Calculated properties

r²SCAN+rVV10 gives a Mn interstitial (Mn_i) in rhombohedral Bi2Se3 (remark: a lower state may be missing) an unpaired electron number in the q = +2 state of 5 and a local magnetic moment on the Mn atom in charge state +2, within its PAW sphere of 4.35 μB.
r²SCAN+rVV10 predicts that substitutional Ti on the Sb site (Ti_Sb) in BiSbTe3 (space group P2/m, no. 10) (atomically ordered alloy) has an unpaired electron number in the q = +1 state of 0.0, an unpaired electron number in the q = 0 state of 1 and a local magnetic moment on the Ti atom in charge state 0, within its PAW sphere of 0.94 μB.
r²SCAN gives substitutional Sb on the Al site (Sb_Al) in normal spinel MgAl2O4 an unpaired electron number in the q = +2 state of 0.0, an unpaired electron number in the q = 0 state of 0.0, an unpaired electron number in the q = -2 state of 0.0, an unpaired electron number in the q = -3 state of 1, an unpaired electron number in the q = -4 state of 0.0 and a local magnetic moment on the Sb atom in charge state -3, within its PAW sphere of 0.22 μB.
r²SCAN gives a Ni interstitial (Ni_i) in fluorite CeO2 (remark: a lower state may be missing) an unpaired electron number in the q = +6 state of 0.0, an unpaired electron number in the q = +4 state of 0.0, an unpaired electron number in the q = +2 state of 2, an unpaired electron number in the q = +1 state of 1 and an unpaired electron number in the q = 0 state of 0.0.
r²SCAN gives substitutional Cl on the P site (Cl_P) in gallium aluminum phosphide (Ga3AlP4) (space group P-43m, no. 215) (atomically ordered alloy) an unpaired electron number in the q = +2 state of 0.0, an unpaired electron number in the q = +1 state of 1 and an unpaired electron number in the q = 0 state of 0.0.
r²SCAN+rVV10 predicts that substitutional Pd on the Ge site (Pd_Ge) in Ge4SeS3 (space group P-1, no. 2) (ordered alloy, Wyckoff position 2i with 2 S and 1 Se neighbors at an average distance of 2.48 Å) (remark: the spin is unsure) has an unpaired electron number in the q = 0 state of 0.0, an unpaired electron number in the q = -1 state of 1, an unpaired electron number in the q = -2 state of 0.0 and a local magnetic moment on the Pd atom in charge state -1, within its PAW sphere of 0.38 μB.
r²SCAN predicts that substitutional Cu on the Ga site (Cu_Ga) in luzonite Ga3AlAs4 (atomically ordered alloy) (remark: the spin is unsure) has an unpaired electron number in the q = -1 state of 1 and an unpaired electron number in the q = -2 state of 0.0.
r²SCAN gives Na on In's site in InAl3As4 (space group P-43m) (an ordered alloy) (remark: the spin is unsure) an unpaired electron number in the q = 0 state of 2, an unpaired electron number in the q = -1 state of 1, an unpaired electron number in the q = -2 state of 0.0 and a local magnetic moment on the Na atom in charge state 0, within its PAW sphere of 0.02 μB.